Computed values

Formula	Space group	System	Functional	Result
molybdenum diselenide	-	two-dimensional (2D) nanosheet, uniaxially strained in-plane by +1%, normal to a shortest lattice vector	HSE06	ionization energy 5.7 eV
Cu2MnN2	P-3m1	-	PBEsol	formation energy per atom 0.2 eV per atom